{"compound": "CO2", "space_group": "C2/c", "method": "PBEsol+D3", "formation energy [eV per atom]": -1.03}